An F atom (bonded to C, and to Hf of the surface) of intact adsorbed CHF3 on fluorinated monoclinic HfO$_{2}$(001) surface with 7.6 bridging F atoms per nm² (coverage 0.95 per nm²) was studied in PBEsol ΔSCF on r²SCAN+rVV10 geometries (remark: its lab check passed, but had no case like this; one of several forms of this termination; the surface is metastable, as it has a lower form), where its BE(F 1s) relative to E$_{vac}$ of the surface prior to adsorption (single-line experimental calibration) equals 693.78 eV.